Calculated properties

Calculations on inverse trirutile Cr2WO6 (P42/mnm) with HSE06 yield a formation energy of -2.25 eV/atom.
With r²SCAN+rVV10, we obtain for Be2N3P (Cmc21, #36) a formation energy of -1.23 eV/atom.
Calculations on scandium aluminum telluride (ScAlTe3) (Ama2, #40) with r²SCAN+rVV10 yield a formation energy of -0.97 eV/atom.
With r²SCAN+rVV10, we obtain for lithium calcium antimonide (Li4CaSb2) (R-3m, #166) a formation energy of -0.88 eV/atom.
Calculations on titanium niobium carbide (Ti5NbC3) (C2/m, #12) with r²SCAN yield a formation energy of -0.71 eV/atom.
With OFR2, we obtain for A15 Mo3Os a formation energy of 0.01 eV/atom.
With r²SCAN, we obtain for CuBe2GaSe4 (I-4) a formation energy of -0.74 eV/atom.
With r²SCAN+rVV10, we obtain for AlSSi (R-3m, #166) a formation energy of -0.68 eV/atom.